Compound; Space group; System; measured; Functional; Remark; Result
rock salt rubidium bromide; Fm-3m; -1% biaxial strain parallel to (001); unstrained RbBr (Fm-3m): band gap = 7.7 eV (single crystal); GW (G0W0@PBE); -; calculated band gap 6.78 eV
tetragonal NbRu2Ta; I4/mmm; -; -; PET-MAD-S 1.6 (machine-learned potential); doubtful: it relaxed to a cell whose proportions differ from the given one's by over 8%; K_0 205 GPa
zinc blende ZnSe; -; +3% biaxial strain parallel to (111); unstrained ZnSe (F-43m): band gap = 2.67 eV (300 K, direct); GW (G0W0@PBE); -; calculated band gap 1.72 eV
TaRuCoAl; P4mm; at 6 GPa; -; MACE-MPA-0 (machine-learned potential); -; volume 13.6 Å³ per atom